When Pb2ZrHfBa4O12 [No. 139] is calculated with PW91 (remark: doubtful: the cell and its end members may not have kept one structure), the energy of mixing from Ba2ZrPbO6 and Ba2HfPbO6 in the P4/mmm structure is -0.223 meV/atom.